Computed values

According to r2SCAN, NaO₈PuW₂ (I-4, tetragonal) has a net magnetization of 0.42 μB/atom.
At the r2SCAN level, Mg17RhZn11 (Cm) shows an E_f of -0.12 eV/atom.